Simulation summary

[HSE06] Ti6VRh5 (space group Cmmm, No. 65) (remark: doubtful: it includes the strain energy of another functional's geometry): formation energy from the elements = -0.85 eV atom⁻¹
[SevenNet-0 (machine-learned potential)] CsHg2GaSe4 (space group I222, No. 23): formation energy from the elements = -0.59 eV atom⁻¹
[r2SCAN] K4CdBi2 (space group R-3m, No. 166): formation energy from the elements = -0.49 eV atom⁻¹
[r2SCAN] KRbMnF5 (space group Pmmm, No. 47): formation energy from the elements = -3.02 eV atom⁻¹